Calculated properties

Crystal, Symmetry, Functional, Remark, E_form [eV atom⁻¹]
rhombohedral CdZnSn2O6, R3, DFT (PBEsol), -, -1.53
CaMg3O4, Cmmm, DFT-LDA, doubtful: it includes the strain energy of another functional's geometry, -3.03
monoclinic Sn2Ge3, C2/m, r2SCAN meta-GGA, -, 0.05
hexagonal Zr3Pt2LiZn3, P-62m, PET-OMAD-S (machine-learned potential), -, -0.63
orthorhombic Cs2AuI, Cmcm, PET-MAD-S 1.6 (machine-learned potential), -, -1.09
tetragonal CoIn2, I4/mcm, N12, -, -0.09
rhombohedral NiPtO3, R-3, r2SCAN meta-GGA, -, -0.84
tetragonal Al4P2AsSb, I-4, DFT-LDA, -, -0.43
La2CuAgGe2, P-6m2, vdW-DF-cx, doubtful: it includes the strain energy of another functional's geometry, -0.62
MgBeZn2Te4, P3m1, r2SCAN meta-GGA, -, -0.61
cubic Rb2SeCl6, Fm-3m, r²SCAN+SOC, -, -1.33
monoclinic Pd10MgZn, C2/m, r2SCAN meta-GGA, -, -0.29
Heusler ZrPd2Al, Fm-3m, PET-OMat-S (machine-learned potential), -, -0.81
tetragonal HfZrTi2N4, I4/mmm, HSE06 hybrid DFT, doubtful: it includes the strain energy of another functional's geometry, -1.76
cubic NaSr4B3N6, Im-3m, rVV10, -, -1.22
tetragonal Zn4SeTe3, P-4m2, PET-MAD-S 1.6 (machine-learned potential), -, -0.65